Calculated properties

| Compound | Space group | System | measured | Functional | Remark | Result |
|---|---|---|---|---|---|---|
| Cu₃S₂Se | P4̄m2 | - | - | DFT-r2SCAN | - | reflectance R at λ = 589 nm 84.76 %; index of refraction at 589 nm 0.214; optical extinction coefficient at a wavelength of 589 nm 2.035; index of refraction at 193 nm 2.371; optical extinction coefficient at a wavelength of 193 nm 1.944 |
| MgZn5S6 | C222 | -2% uniaxial strain along [001] | - | M05 | - | reflectance R at λ = 589 nm 13.74 %; index of refraction at 589 nm 2.178; optical extinction coefficient at a wavelength of 589 nm 0.000; index of refraction at 193 nm 3.045; optical extinction coefficient at a wavelength of 193 nm 0.696 |
| elemental chromium | Im3̄m | -0.5% biaxial strain parallel to (001) | unstrained Cr (Im-3m): refractive index 3.281 (at 668 nm, polished bulk mirror, reflected-light polarimetry) | DFT-PBEsol | - | reflectance R at λ = 589 nm 62.39 %; index of refraction at 589 nm 4.484; index of refraction at 193 nm 0.747 |
| Pd5PbAs | P4/mmm | -1.6% biaxial strain in the (001) plane | - | DFT-r2SCAN | - | reflectance R at λ = 589 nm 64.64 %; index of refraction at 589 nm 2.873; optical extinction coefficient at a wavelength of 589 nm 4.184; index of refraction at 193 nm 1.515; optical extinction coefficient at a wavelength of 193 nm 1.752 |
| Mn2FePtPd2 | P4mm | +3% uniaxial strain along [110], other dimensions held | - | DFT-r2SCAN | not the ground state | reflectance R at λ = 589 nm 52.31 %; index of refraction at 589 nm 2.355; optical extinction coefficient at a wavelength of 589 nm 2.915; index of refraction at 193 nm 1.047; optical extinction coefficient at a wavelength of 193 nm 1.745 |
| InBiSb₂S₃Te₃ | Pm | - | - | HSE06+D3(BJ) | - | reflectance R at λ = 589 nm 52.08 %; index of refraction at 589 nm 5.369; optical extinction coefficient at a wavelength of 589 nm 2.062; index of refraction at 193 nm 1.079; optical extinction coefficient at a wavelength of 193 nm 1.611 |
| La2Mg5Si3 | P4mm | - | - | BEEF-vdW | - | reflectance R at λ = 589 nm 53.73 %; index of refraction at 589 nm 3.532; optical extinction coefficient at a wavelength of 589 nm 3.162; index of refraction at 193 nm 0.652; optical extinction coefficient at a wavelength of 193 nm 2.075 |
| IrAlO₄ | I4₁md | under 5 GPa | - | DFT-PBEsol | - | reflectance R at λ = 589 nm 24.01 %; index of refraction at 589 nm 2.270; optical extinction coefficient at a wavelength of 589 nm 1.121; index of refraction at 193 nm 2.408; optical extinction coefficient at a wavelength of 193 nm 0.883 |
| HfZrCN | P4mm | - | - | DFT-r2SCAN | doubtful: two programs disagree under PBEsol | reflectance R at λ = 589 nm 42.84 %; optical extinction coefficient at a wavelength of 589 nm 2.038 |
| Sc₂FeIn | P4/mmm | - | - | DFT (LDA) | - | reflectance R at λ = 589 nm 48.27 %; index of refraction at 589 nm 3.510; optical extinction coefficient at a wavelength of 589 nm 2.607; index of refraction at 193 nm 1.108; optical extinction coefficient at a wavelength of 193 nm 1.692 |
| Ra2LaOsO6 | Fm-3m | +2% biaxial strain in the (001) plane | - | DFT-PBEsol | - | reflectance R at λ = 589 nm 20.34 %; index of refraction at 589 nm 2.642; optical extinction coefficient at a wavelength of 589 nm 0.045; index of refraction at 193 nm 2.590; optical extinction coefficient at a wavelength of 193 nm 1.595 |
| TiPdGe | Pnma | (100) in-plane biaxial strain of -1.5%, no out-of-plane cell relaxation | - | DFT-r2SCAN | - | reflectance R at λ = 589 nm 55.49 %; index of refraction at 589 nm 3.331; optical extinction coefficient at a wavelength of 589 nm 3.343; index of refraction at 193 nm 1.659; optical extinction coefficient at a wavelength of 193 nm 1.965 |
| Ge3Si3C2 | Pmm2 | - | - | DFT-PBEsol | - | reflectance R at λ = 589 nm 36.81 %; index of refraction at 589 nm 4.025; optical extinction coefficient at a wavelength of 589 nm 0.476; index of refraction at 193 nm 1.347; optical extinction coefficient at a wavelength of 193 nm 2.853 |
| rhombohedral elemental phosphorus | - | (0001) in-plane biaxial strain of -3%, no out-of-plane cell relaxation | unstrained P (yellow, I-43m): refractive index 2.1442 (at 589 nm, 298 K) | DFT (LDA) | - | reflectance R at λ = 589 nm 64.00 %; index of refraction at 589 nm 4.939; optical extinction coefficient at a wavelength of 589 nm 4.427; index of refraction at 193 nm 1.066; optical extinction coefficient at a wavelength of 193 nm 3.257 |
| SrPbHf₂O₆ | Imm2 | - | - | HSE06+BSE | - | reflectance R at λ = 589 nm 16.83 %; index of refraction at 589 nm 2.391 |
| copper cadmium tin selenide | C2 | - | - | r²SCAN+rVV10 | - | reflectance R at λ = 589 nm 41.77 %; index of refraction at 589 nm 2.697; optical extinction coefficient at a wavelength of 589 nm 2.204; index of refraction at 193 nm 1.346; optical extinction coefficient at a wavelength of 193 nm 1.980 |
| ZnGaNO | Pca2₁ | - | - | DFT-r2SCAN | doubtful | reflectance R at λ = 589 nm 17.18 %; optical extinction coefficient at a wavelength of 589 nm 0.296 |
| ThCuPO | P4/nmm | (110) in-plane biaxial strain of +2%, no out-of-plane cell relaxation | - | DFT-r2SCAN | - | reflectance R at λ = 589 nm 41.84 %; index of refraction at 589 nm 4.216; optical extinction coefficient at a wavelength of 589 nm 1.337; index of refraction at 193 nm 2.246; optical extinction coefficient at a wavelength of 193 nm 1.903 |
| CoNiAl₂ | I4/mmm | - | - | TASK | - | reflectance R at λ = 589 nm 45.06 %; index of refraction at 589 nm 2.059; optical extinction coefficient at a wavelength of 589 nm 2.374; index of refraction at 193 nm 2.080; optical extinction coefficient at a wavelength of 193 nm 1.820 |
| dimolybdenum nitride | I4₁/amd | +0.8% strain applied along the [110] axis | - | DFT-r2SCAN | - | reflectance R at λ = 589 nm 56.96 %; index of refraction at 589 nm 4.450; optical extinction coefficient at a wavelength of 589 nm 3.413; index of refraction at 193 nm 1.565; optical extinction coefficient at a wavelength of 193 nm 2.509 |
| FePdAs | P4/nmm | - | - | r²SCAN-L | - | reflectance R at λ = 589 nm 48.23 %; index of refraction at 589 nm 3.418; optical extinction coefficient at a wavelength of 589 nm 2.625; index of refraction at 193 nm 1.836; optical extinction coefficient at a wavelength of 193 nm 1.919 |
| Cr2Al | I4/mcm | - | - | DFT-r2SCAN | - | reflectance R at λ = 589 nm 56.19 %; index of refraction at 589 nm 3.532; optical extinction coefficient at a wavelength of 589 nm 3.422; index of refraction at 193 nm 1.864; optical extinction coefficient at a wavelength of 193 nm 2.013 |
| BaAu₂Al₂ | P4/nmm | under 0.5 GPa | - | rMS-RPBEl | - | reflectance R at λ = 589 nm 65.83 %; index of refraction at 589 nm 1.989; optical extinction coefficient at a wavelength of 589 nm 3.788; index of refraction at 193 nm 1.055; optical extinction coefficient at a wavelength of 193 nm 1.706 |
| K₂CuAuI₆ | I4/mmm | - | - | DFT-r2SCAN | doubtful: two programs disagree under PBEsol | reflectance R at λ = 589 nm 17.72 %; index of refraction at 589 nm 1.310; optical extinction coefficient at a wavelength of 589 nm 1.016 |
| Cu3Au-type Pd₃Pb | - | - | - | v2-sregTM | - | reflectance R at λ = 589 nm 69.50 %; index of refraction at 589 nm 3.000; optical extinction coefficient at a wavelength of 589 nm 4.831; index of refraction at 193 nm 1.174; optical extinction coefficient at a wavelength of 193 nm 1.771 |
| Y₂Zn₁₇ | R3̄m | +1.2% biaxial strain parallel to (0001) | - | BEEF-vdW | - | reflectance R at λ = 589 nm 72.08 %; index of refraction at 589 nm 3.314; optical extinction coefficient at a wavelength of 589 nm 5.373; index of refraction at 193 nm 0.298; optical extinction coefficient at a wavelength of 193 nm 1.962 |
| LaCuO3 | R-3c | -2% uniaxial strain along [0001] | - | DFT-PBEsol | - | reflectance R at λ = 589 nm 42.32 %; index of refraction at 589 nm 1.454; optical extinction coefficient at a wavelength of 589 nm 2.015; index of refraction at 193 nm 2.024; optical extinction coefficient at a wavelength of 193 nm 0.776 |
| Rh₄NiCu | P3m1 | - | - | DFT-PBEsol | - | reflectance R at λ = 589 nm 72.42 %; index of refraction at 589 nm 2.778; optical extinction coefficient at a wavelength of 589 nm 5.100; index of refraction at 193 nm 0.898; optical extinction coefficient at a wavelength of 193 nm 2.037 |
| Hg₃S₂Se | P6₃mc | under 2 GPa | - | TM | - | reflectance R at λ = 589 nm 27.42 %; index of refraction at 589 nm 3.048; optical extinction coefficient at a wavelength of 589 nm 0.642; index of refraction at 193 nm 1.956; optical extinction coefficient at a wavelength of 193 nm 1.974 |
| IrNi₃SiGe | P6̄m2 | - | - | DFT-PBEsol | - | reflectance R at λ = 589 nm 51.09 %; index of refraction at 589 nm 2.675; optical extinction coefficient at a wavelength of 589 nm 2.893; index of refraction at 193 nm 2.158; optical extinction coefficient at a wavelength of 193 nm 2.250 |
| TiSe | Pnma | -3.6% biaxial strain in the (001) plane, other dimensions held | - | GAM | - | reflectance R at λ = 589 nm 47.98 %; index of refraction at 589 nm 3.071; optical extinction coefficient at a wavelength of 589 nm 2.654; index of refraction at 193 nm 1.775; optical extinction coefficient at a wavelength of 193 nm 2.439 |
| chromium gallium carbide MAX phase | - | (0001) in-plane biaxial strain of -3%, no out-of-plane cell relaxation | - | DFT-PBEsol | - | reflectance R at λ = 589 nm 43.58 %; index of refraction at 589 nm 4.102; optical extinction coefficient at a wavelength of 589 nm 1.747; index of refraction at 193 nm 2.125; optical extinction coefficient at a wavelength of 193 nm 3.535 |